Task: estimate the r2SCAN result for RbKPuO4 in #63.
Answer: closest Pu–O contact distance 1.88 Å, closest Rb–O contact distance 2.81 Å and closest K–O contact distance 2.88 Å

Q: What does r2SCAN+U+rVV10 give for RbFe2PdCl8 in #12?
A: The closest Fe–Cl contact distance is 2.19 Å, the closest Pd–Cl contact distance is 2.42 Å and the closest Rb–Cl contact distance is 3.26 Å.

Task: estimate the r2SCAN result for Y5Cu2Zn in #140.
Answer: nearest-neighbour spacing d(Cu–Cu) 2.78 Å, closest Y–Cu contact distance 2.90 Å and closest Y–Zn contact distance 3.19 Å

Q: What does r2SCAN+rVV10 give for C14H9Cu2N5S2 in #4?
A: The closest N–H contact distance is 1.02 Å, the closest C–H contact distance is 1.08 Å, the closest C–N contact distance is 1.17 Å, the nearest-neighbour spacing d(C–C) is 1.38 Å, the closest C–S contact distance is 1.64 Å and the closest Cu–N contact distance is 1.88 Å.

Task: estimate the r2SCAN+rVV10 result for ordered YTe0.5Se0.5 in #160.
Answer: closest Y–Se contact distance 2.81 Å and closest Y–Te contact distance 3.11 Å

Task: estimate the r2SCAN result for spinel MgTi2S4 in #227.
Answer: closest Mg–S contact distance 2.40 Å and closest Ti–S contact distance 2.50 Å

Q: What does r2SCAN give for NbW4Mo5 in #123?
A: The closest W–Mo contact distance is 2.73 Å and the closest Nb–Mo contact distance is 2.78 Å.

Task: estimate the r2SCAN+U result for MgNiGe2O6 in #15.
Answer: closest Ge–O contact distance 1.71 Å, closest Ni–O contact distance 2.02 Å and closest Mg–O contact distance 2.05 Å

Task: estimate the r2SCAN result for sodium bismuth sulfide in #166.
Answer: closest Bi–S contact distance 2.84 Å and closest Na–S contact distance 2.92 Å

Q: What does r2SCAN+U+rVV10 give for Cu2CoBr5 in Cm?
A: The closest Cu–Br contact distance is 2.34 Å and the closest Co–Br contact distance is 2.38 Å.

Task: estimate the r2SCAN result for Bi2TaO5F in #29.
Answer: closest Ta–O contact distance 1.87 Å, closest Ta–F contact distance 2.17 Å and closest Bi–O contact distance 2.19 Å

Q: What does r2SCAN+rVV10 give for C28H22Cl2N4O8Re2 in #2?
A: The closest H–C contact distance is 1.08 Å, the closest C–O contact distance is 1.15 Å, the closest N–C contact distance is 1.29 Å, the closest Re–C contact distance is 1.90 Å and the closest Re–Cl contact distance is 2.50 Å.

Task: estimate the r2SCAN+U+rVV10 result for KNaWCl6 in P-31c.
Answer: closest W–Cl contact distance 2.40 Å, closest Na–Cl contact distance 2.77 Å and closest K–Cl contact distance 3.07 Å

Q: What does r2SCAN give for TaVAl in #38?
A: The nearest-neighbour spacing d(V–V) is 2.39 Å, the nearest-neighbour spacing d(Al–Al) is 2.47 Å, the closest V–Al contact distance is 2.47 Å, the closest Ta–Al contact distance is 2.92 Å and the closest Ta–V contact distance is 2.93 Å.

Q: What does r2SCAN give for Ba2ZrGeO6 in Fm-3m?
A: The closest Ge–O contact distance is 1.94 Å, the closest Zr–O contact distance is 2.11 Å and the closest Ba–O contact distance is 2.86 Å.

Task: estimate the r2SCAN result for Nb3Cr3N in #227.
Answer: closest Nb–N contact distance 2.17 Å and nearest-neighbour spacing d(Cr–Cr) 2.45 Å

Q: What does r2SCAN+rVV10 give for ordered Ba0.8Ca0.2Po in #166?
A: The closest Ca–Po contact distance is 3.34 Å and the closest Ba–Po contact distance is 3.55 Å.

Q: What does r2SCAN give for BaMg2GeSi in I4mm?
A: The closest Ge–Si contact distance is 2.55 Å, the closest Mg–Si contact distance is 2.77 Å and the closest Ba–Ge contact distance is 3.53 Å.

Q: What does r2SCAN give for ScTaSbO6 in #102?
A: The closest Ta–O contact distance is 1.98 Å, the closest Sb–O contact distance is 2.07 Å and the closest Sc–O contact distance is 2.09 Å.

Task: estimate the r2SCAN+rVV10 result for C18H13Br2Cl in C2.
Answer: closest C–H contact distance 1.08 Å, nearest-neighbour spacing d(C–C) 1.36 Å, closest C–Cl contact distance 1.74 Å and closest C–Br contact distance 1.99 Å

Task: estimate the r2SCAN result for VCr3Ir12 in #123.
Answer: closest Cr–Ir contact distance 2.67 Å, nearest-neighbour spacing d(Ir–Ir) 2.68 Å and closest V–Ir contact distance 2.68 Å

Task: estimate the r2SCAN result for YCo2Al3 in Imma.
Answer: closest Co–Al contact distance 2.47 Å and closest Y–Co contact distance 3.00 Å

Q: What does r2SCAN+rVV10 give for Ba2LuAlSe5 in #2?
A: The closest Al–Se contact distance is 2.34 Å, the closest Lu–Se contact distance is 2.74 Å and the closest Ba–Se contact distance is 3.21 Å.

Q: What does r2SCAN give for Cr2Rh3Zn in #47?
A: The closest Cr–Rh contact distance is 2.62 Å and the closest Rh–Zn contact distance is 2.64 Å.

Q: What does r2SCAN give for EuGeTeO6 in #149?
A: The closest Ge–O contact distance is 1.91 Å, the closest Te–O contact distance is 1.95 Å and the closest Eu–O contact distance is 2.50 Å.

Q: What does r2SCAN give for Ca2MgNi3Ge4 in #115?
A: The closest Ni–Ge contact distance is 2.35 Å, the closest Mg–Ge contact distance is 2.57 Å and the closest Ca–Ge contact distance is 3.12 Å.

Q: What does r2SCAN give for PtAu14In in Amm2?
A: The nearest-neighbour spacing d(Au–Au) is 2.86 Å and the closest Pt–In contact distance is 2.87 Å.

Task: estimate the r2SCAN result for ZrCrNi4 in #216.
Answer: nearest-neighbour spacing d(Ni–Ni) 2.37 Å, closest Cr–Ni contact distance 2.80 Å and closest Zr–Ni contact distance 2.80 Å

Q: What does r2SCAN+rVV10 give for RbNaMoS4 in #11?
A: The closest Mo–S contact distance is 2.17 Å, the closest Na–S contact distance is 2.88 Å and the closest Rb–S contact distance is 3.28 Å.

Q: What does r2SCAN give for Ti2Mn4Zn3C3 in #15?
A: The closest Mn–C contact distance is 1.99 Å, the closest Ti–C contact distance is 2.09 Å and the nearest-neighbour spacing d(Zn–Zn) is 2.58 Å.

Q: What does r2SCAN give for CrMnRh6 in #187?
A: The closest Cr–Rh contact distance is 2.65 Å and the closest Mn–Rh contact distance is 2.66 Å.

Q: What does r2SCAN+rVV10 give for Na6BaI8 in Fm-3m?
A: The closest Na–I contact distance is 3.23 Å and the closest Ba–I contact distance is 3.38 Å.